## InPtCe (P6̄2m)
r2SCAN results
remark: without LO-TO splitting
highest optical phonon frequency at Γ: 160 cm⁻¹

## CuCaN (P4₂/mmc), hole transport
r²SCAN with spin–orbit coupling results
remark: The undoped crystal's own electrons and holes change the coefficient by 10 μV/K or more up to 10¹⁹ per cm³ at 600 K and up to 10²⁰ at 900 K, and the second set's often at heavier doping and lower temperature too. Those values, of which some even have their sign reversed, hang on the gap, and on giving electrons and holes the same relaxation time. r2SCAN usually makes a gap too narrow. HSE06 gives these bands a gap of 1.36 eV
thermopower at 900 K for a doping level of 1e+18 cm⁻³: -179 μV K⁻¹
thermopower at 900 K for a doping level of 1e+19 cm⁻³: -125 μV K⁻¹
thermopower at 900 K for a doping level of 1e+20 cm⁻³: 311 μV K⁻¹
thermopower at 900 K for a doping level of 1e+21 cm⁻³: 266 μV K⁻¹

## AlMnY₃S₇ (P6₃)
r²SCAN and HSE06 results
remark: signs depend on the cell's orientation
e14 coefficient: 0.04 C/m2
e15 coefficient: 0.00 C/m2
e31 coefficient: -0.16 C/m2
e33 coefficient: -1.14 C/m2

## lanthanum formate (R3m)
r2SCAN results
maximum TSM electromechanical coupling k²: 4.7 %
highest e31,f under substrate clamping: 0.41 C/m2
(e31,f²/ε)_max: 2.2 GPa

## Cs3SbSe3 (P213)
r²SCAN+rVV10 results
root-mean-square displacement of Cs along one axis at 298 K: 0.192 Å
root-mean-square displacement of Sb along one axis at 298 K: 0.187 Å
root-mean-square displacement of Se along one axis at 298 K: 0.187 Å

## AgSrSF (P4/nmm), electron transport
HSE06 with spin–orbit coupling results
largest ratio of power factor to scattering time at 300 K: 2.5 ×10¹⁰ W/(m K² s)
largest ratio of power factor to scattering time at 600 K: 6.7 ×10¹⁰ W/(m K² s)
largest ratio of power factor to scattering time at 900 K: 11 ×10¹⁰ W/(m K² s)

## calcium magnesium nitride (P3̄m1), at 600 K
r2SCAN results
wavenumber below which modes carry 50% of the heat in a polycrystal with 100 nm grains: 162 cm⁻¹
wavenumber below which modes carry 90% of the heat in a polycrystal with 100 nm grains: 407 cm⁻¹

## SiB3 (Imma)
r2SCAN results
volume: 10 A^3/atom